Simulation summary

defect complex of an oxygen vacancy and an added fluorine atom near the a-SiO<sub>2</sub>/a-InGaZnO<sub>4</sub> heterointerface (model 2), d<sub>int</sub> = 1.3 Å (in a-InGaZnO<sub>4</sub>, from interface #2); r2SCAN (remark: one site in one model; a lower structure may be missing; not checked against measurements); E<sub>B</sub>, positive when bound, relative to interstitial F 7.0 Å deep in amorphous InGaZnO<sub>4</sub>, E<sub>F</sub> = E<sub>VBM</sub> of amorphous InGaZnO<sub>4</sub>: 1.83 eV